- monoclinic Gd3SbO3 (#12), Ba_Gd (site 2 of 3), x_Ba = 8.33%: DFT (PBEsol) (remark: not the ground state) lattice constant a 13.29 Å, lattice constant b 3.817 Å, lattice constant c 11.98 Å, mean distance from the doped site to its 4 nearest neighbours 2.597 Å, change in volume per atom 2.930 %
- hexagonal CuNiO2 (#194), Mn_Ni, site fraction 1/8: DFT (r2SCAN) lattice constant a 2.922 Å, lattice constant c 11.29 Å, mean distance from the doped site to its 6 nearest neighbours 1.914 Å, change in volume per atom 0.844 %
- HfCo2Ga (P4/mmm), Au substituting for Co, 1 in 16: DFT (r2SCAN) lattice constant a 4.027 Å, lattice constant c 3.385 Å, mean distance from the doped site to its 12 nearest neighbours 2.771 Å, change in volume per atom 2.506 %
- Li2AgInCl6 (R3): DFT (r2SCAN) lattice constant a 6.497 Å, lattice constant c 17.87 Å
- tetragonal SrLa2S2F4 (#139): hybrid DFT (HSE06) lattice constant a 4.054 Å, lattice constant c 19.79 Å, density 5.162 g/cm³, mean distance to the nearest neighbour 2.609 Å, shortest distance between two atoms 2.489 Å
- tetragonal Y2ZrN3 (#139), Sc_Y, site fraction 1/10: DFT (r2SCAN) lattice constant a 3.366 Å, lattice constant c 14.24 Å, mean distance from the doped site to its 6 nearest neighbours 2.337 Å, change in volume per atom -1.501 %
- Hf2Ta3Nb2C7 (I4mm), B substituting for C (site 6 of 7), 14.3% B: DFT (r2SCAN) lattice constant a 3.203 Å, lattice constant c 31.76 Å, mean distance from the doped site to its 6 nearest neighbours 2.269 Å, change in volume per atom 1.191 %
- trigonal Nb2Si3C5 (#156): DFT (r2SCAN) lattice constant a 3.174 Å, lattice constant c 13.64 Å
- hexagonal W2MoCrN4 (#187): DFT (r2SCAN) lattice constant a 2.802 Å, lattice constant c 11.25 Å
- 2H-MoS2 (#194), Br_S, site fraction 1/16: r²SCAN+D3(BJ) lattice constant a 3.180 Å, lattice constant c 12.42 Å, mean distance from the doped site to its 3 nearest neighbours 2.643 Å, change in volume per atom 1.383 %
- Hf3GaN2 (P63/mmc), C substituting for N, 1 in 16: DFT (r2SCAN) lattice constant a 3.191 Å, lattice constant c 19.23 Å, mean distance from the doped site to its 6 nearest neighbours 2.251 Å, change in volume per atom 0.346 %
- orthorhombic LaRh2Pt3 (#65): DFT (r2SCAN) lattice constant a 5.333 Å, lattice constant b 9.372 Å, lattice constant c 4.350 Å, density 14.21 g/cm³, mean distance to the nearest neighbour 2.738 Å, mean distance from Rh to its 8 nearest neighbours 2.670 Å
- In3GaP2Sb2 (P1), Si substituting for Ga, 1 in 4: DFT (r2SCAN) lattice constant a 4.362 Å, lattice constant b 7.480 Å, lattice constant c 7.456 Å, mean distance from the doped site to its 4 nearest neighbours 2.503 Å, change in volume per atom -0.165 %
- tetragonal Zr4GaSb (#124), Hg_Ga, site fraction 1/4: DFT (r2SCAN) lattice constant a 6.784 Å, lattice constant c 5.687 Å, mean distance from the doped site to its 10 nearest neighbours 2.921 Å, change in volume per atom 1.190 %
- Ir2Co3 (I4/mmm): DFT (PBEsol) lattice constant a 2.634 Å, lattice constant c 17.30 Å
- monoclinic TiAl6 (#12): DFT (r2SCAN) lattice constant a 9.563 Å, lattice constant b 2.838 Å, lattice constant c 8.426 Å, density 3.078 g/cm³, mean distance to the nearest neighbour 2.764 Å, β of the conventional cell 98.22 °
- tetragonal Mg7Sn (#139), In_Sn, site fraction 1/9: DFT (r2SCAN) lattice constant a 4.459 Å, lattice constant c 18.11 Å, mean distance from the doped site to its 12 nearest neighbours 3.142 Å, change in volume per atom -0.107 %
- orthorhombic MgB4 (#62), Ta_Mg, site fraction 1/8: DFT (r2SCAN) lattice constant a 5.394 Å, lattice constant b 4.362 Å, lattice constant c 7.506 Å, mean distance from the doped site to its 5 nearest neighbours 2.464 Å, change in volume per atom -0.559 %
- tetragonal Ca2PtZn3Ga4 (#115), Zr_Ca, site fraction 1/8: DFT (r2SCAN) lattice constant a 4.141 Å, lattice constant c 10.73 Å, mean distance from the doped site to its 16 nearest neighbours 3.233 Å, change in volume per atom -2.014 %
- monoclinic Ge2Si3C3 (#6): DFT (r2SCAN) lattice constant a 4.791 Å, lattice constant b 3.143 Å, lattice constant c 6.917 Å
- tetragonal Ni3AgAl4 (#123), Fe_Ni (site 1 of 2), site fraction 1/12: DFT (r2SCAN) lattice constant a 2.879 Å, lattice constant c 12.40 Å, mean distance from the doped site to its 8 nearest neighbours 2.475 Å, change in volume per atom 0.188 %
- trigonal W3MoSeTe7 (#156), As_Te (site 3 of 7), site fraction 1/21: r²SCAN+rVV10 lattice constant a 3.504 Å, lattice constant c 27.93 Å, mean distance from the doped site to its 3 nearest neighbours 2.516 Å, change in volume per atom -1.041 %
- tetragonal Rb3KS2 (#115): DFT (r2SCAN) lattice constant a 5.435 Å, lattice constant c 7.685 Å
- orthorhombic BaMgS2 (#59): hybrid DFT (HSE06) lattice constant a 4.237 Å, lattice constant b 5.045 Å, lattice constant c 9.496 Å, density 3.694 g/cm³, mean distance to the nearest neighbour 2.644 Å, shortest distance between two atoms 2.470 Å
- cubic CmO2 (#225): DFT (PBEsol) lattice constant a 5.358 Å
- Y8AsP3Te4 (R-3m), La substituting for Y (next to 1 As, 2 P and 3 Te), 1 in 16: DFT (r2SCAN) lattice constant a 8.316 Å, lattice constant c 21.27 Å, mean distance from the doped site to its 6 nearest neighbours 3.068 Å, change in volume per atom 1.179 %
- Pd3Tl2S2 (R-3m), Cd substituting for Tl (8-fold site), 1 in 8: DFT (r2SCAN) lattice constant a 5.871 Å, lattice constant c 14.11 Å, mean distance from the doped site to its 8 nearest neighbours 2.928 Å, change in volume per atom -0.877 %
- tetragonal CsNiC2N2Cl (#139): DFT (r2SCAN) lattice constant a 7.100 Å, lattice constant c 11.02 Å
- monoclinic CaZrTi2O7 (#5), F_O (site 3 of 4), site fraction 1/21: hybrid DFT (HSE06) lattice constant a 6.724 Å, lattice constant b 9.129 Å, lattice constant c 5.176 Å, mean distance from the doped site to its 2 nearest neighbours 2.108 Å, change in volume per atom 1.359 %
- Nb (Fd-3m): DFT (r2SCAN) lattice constant a 7.662 Å, density 8.232 g/cm³, mean distance to the nearest neighbour 2.865 Å, shortest distance between two atoms 2.709 Å; vs experiment: Nb (Im-3m): density = 8.57 g/cm³ (at STP)
- triclinic Na2BSO4F3 (#2), Mg_Na (next to 3 F and 3 O), site fraction 1/8: DFT (PBEsol) lattice constant a 6.725 Å, lattice constant b 6.626 Å, lattice constant c 6.678 Å, mean distance from the doped site to its 6 nearest neighbours 2.105 Å, change in volume per atom 1.808 %
- Bi3InSe6 (Cmc21), Sn substituting for In, 1 in 4: DFT (r2SCAN) lattice constant a 11.56 Å, lattice constant b 14.45 Å, lattice constant c 7.027 Å, mean distance from the doped site to its 4 nearest neighbours 2.568 Å, change in volume per atom 0.990 %